PdAl6Ge2 (P31m), neutral Ge vacancy defect, 27-atom host supercell by rVV10 → average DOS within approximately ±0.4 eV of the Fermi level 0.297 states/eV per atom
WNb6 (C2/m) by DFT (r2SCAN) → average DOS within approximately ±0.4 eV of the Fermi level 1.200 states/eV per atom
Mg3Zn8Sn (P3m1), neutral Mg-on-Zn antisite (site 2 of 4), 36-atom cell by hybrid DFT (HSE06) → average DOS within approximately ±0.4 eV of the Fermi level 0.250 states/eV per atom
MgTiPd14 (P4/mmm), neutral Mg-on-Pd antisite (site 2 of 5), 32-atom cell by WC (remark: doubtful: the average over energy may be far from the value at the Fermi level itself, and can even change the other way) → average DOS within approximately ±0.4 eV of the Fermi level 0.980 states/eV per atom
Ca2Ir4ZnSi3 (P-4m2) by r2SCAN-L → average DOS within approximately ±0.4 eV of the Fermi level 0.353 states/eV per atom
Zr3NbC2N2 (R-3m), neutral Zr vacancy (next to 3 C and 3 N), 32-atom cell by DFT-PBEsol → average DOS within approximately ±0.4 eV of the Fermi level 0.275 states/eV per atom
Sr2Au (Pnnm), neutral Sr vacancy defect, 24-atom host supercell by HSE12s → average DOS within approximately ±0.4 eV of the Fermi level 0.533 states/eV per atom
Ag6Cu (I4/mmm), Au at the Ag position (site 1 of 3), 1/30 substitution by SOGGA11 → average DOS within approximately ±0.4 eV of the Fermi level 0.288 states/eV per atom